First-principles data

Formula; Case; Theory; Remark; Energy barrier from the adsorbed state [eV]
silanol-terminated alpha-cristobalite SiO₂ (101) surface, 4.9 OH nm⁻², all single silanols; etch step (*O)3Si(OH) + HF(g) + NH3(g) → (*O)2SiF(OH) + *OH + NH3(g) (HF breaking the Si-O back bond, with NH3 as the proton's relay), 1.63 nm² supercell; HSE06-D3(BJ)//r2SCAN+rVV10; "r2SCAN+rVV10 missed its lab check on barriers; a barrierless path may exist; a higher saddle may lie on the way; other bonds change too; the saddle covers only a later part of the step"; 1.23